Simulation summary

According to r²SCAN, monoclinic barium magnesium arsenide Ba3Mg2As4 (C2/m) (at 6 GPa) has a volume of 27 Å³/atom.
At the PBEsol level, rhombohedral cesium lithium rhodium chloride CsLi2RhCl6 (R-3) (at 6 GPa) shows a calculated band gap of 1.9 eV.
According to MACE-MPA-0 (machine-learned potential), monoclinic AlGaZnS2O2 (C2) (+2% biaxial strain in the (001) plane, other dimensions held) (remark: without LO-TO splitting) has a top optical phonon of 649 cm-1.
According to PBEsol, corundum V2O3 (R-3c) (-1% biaxial strain in the (10-10) plane) (remark: without LO-TO splitting) has a top optical phonon of 647 cm-1.